Simulation summary

- ordered In0.75Al0.25As0.5Sb0.5 in Cmm2, orthorhombic, uniaxially strained by +1% along [010]: hybrid DFT (HSE06) softest optical mode frequency at q = 0 (negative if unstable) 48.00 1/cm
- NbTe2Br2 in P-1, triclinic, +3% equibiaxial strain in (001): rVV10 E_strained − E_unstrained 13.61 meV per atom, mean in-plane stress (negative in compression) 2.296 GPa
- Sr2YScAg4Zn2 in C222, orthorhombic: r²SCAN+rVV10 volume per atom 24 Å³/atom
- SrSbAs in P3m1, trigonal: optB88-vdW ΔHf -0.7 eV per atom